Simulation summary

At the rev-vdW-DF2//r2SCAN+rVV10 level, the reaction Ru(EtCp)2 → C14H17Ru* + H* (by C-H scission; Ru(EtCp)2 = bis(ethylcyclopentadienyl)ruthenium) on bare Cu(111) (0.88 nm² cell) (remark: r2SCAN+rVV10 missed its lab check on barriers; crowded by its periodic images) shows an activation barrier (from the adsorbed state) of 1.22 eV and a transition-state energy (relative to the separated reactants) of 0.34 eV.
At the PBE0-D3(BJ)//ωB97X-D3(BJ) level, the gas-phase dissociative electron attachment e⁻ + RuOI → RuO⁻ + I (remark: not checked against measurements; a ground state's spin is unsure) shows a thermochemical threshold energy at 0 K of 1.37 eV.